crystal	space group	system	method	remark	result
RuIr3O8	Cmmm	neutral V_O defect (site 2 of 3), 24-atom cell	GGA-PBEsol	-	N(E) within ~0.4 eV of EF 0.493 states/eV per atom
CoPd2Ni (1 1 0)	Pmmm	8.5 Å film	r²SCAN	-	N(E) within ~0.2 eV of EF 0.944 states/eV per atom; electron spin polarization in an energy window around EF -73.84 %; maximum local spin moment 2.193 Bohr magnetons
TiNi3As4	P-3m1	Hf_Ti defect, 1 in 4	GGA-PBEsol	-	N(E) within ~0.4 eV of EF 0.493 states/eV per atom
Bi3SbSeTe5	Cm	(010) surface, 6.5 Å film	GGA-PBE	doubtful: the cell's symmetry or starting geometry may have kept it from a lower structure	E_vac − E_VBM 4.74 eV